DFT results

Ti$_{3}$Al$_{3}$C$_{5}$ in #194 by r²SCAN -> compression modulus 213 GPa
ScSnH in #187 by r²SCAN -> compression modulus 79 GPa
Zr$_{4}$Cd$_{2}$N in #227 by r2SCAN+rVV10 -> compression modulus 133 GPa
La$_{12}$MgNi$_{6}$ in #204 by r2SCAN+rVV10 -> compression modulus 39 GPa
Al$_{2}$GeSe in #122 by r2SCAN+rVV10 -> compression modulus 65 GPa
LaFeIrSi$_{2}$ in #119 by r²SCAN -> compression modulus 119 GPa
Li$_{2}$NiGa in #216 by r²SCAN -> compression modulus 73 GPa
Tl$_{5}$Ag$_{3}$(P$_{2}$S$_{6}$)$_{2}$ in #15 by r2SCAN+rVV10 -> compression modulus 29 GPa
ScZr30Sn18Si5 in R-3m by r²SCAN -> compression modulus 113 GPa
NaPaO$_{3}$ in #221 by r2SCAN+rVV10 -> compression modulus 146 GPa
Cu$_{2}$MgSiSe$_{2}$S$_{2}$ in #5 by r²SCAN -> compression modulus 74 GPa
SrTm$_{2}$O$_{4}$ in #62 by r²SCAN -> compression modulus 135 GPa
ordered NaBr$_{0.2}$Cl$_{0.8}$ in #166 by r²SCAN -> compression modulus 26 GPa
CuRu2O6 in P321 by r²SCAN -> compression modulus 234 GPa
Zn$_{3}$Al$_{2}$S$_{6}$ in #146 by r²SCAN -> compression modulus 54 GPa
Li$_{24}$RuNb$_{7}$O$_{28}$ in #1 by r²SCAN -> compression modulus 104 GPa
Sc$_{2}$PdAg in #123 by r²SCAN -> compression modulus 103 GPa
Heusler Ni$_{2}$NbGa in #225 by GGA-PBEsol -> compression modulus 206 GPa
Mn$_{5}$GeSi$_{2}$ in #38 by r²SCAN -> compression modulus 141 GPa
Mg$_{4}$Ag$_{3}$Sn in #229 by r²SCAN -> compression modulus 65 GPa
Ti$_{2}$Nb$_{3}$Mo$_{4}$ in #139 by r²SCAN -> compression modulus 192 GPa
Zr$_{6}$Sb$_{2}$N in #12 by r²SCAN -> compression modulus 129 GPa
Zr5Ge2Te2 in Cmce by r2SCAN+rVV10 -> compression modulus 112 GPa
Sr$_{3}$Au$_{4}$Ga$_{4}$ in #71 by r²SCAN -> compression modulus 62 GPa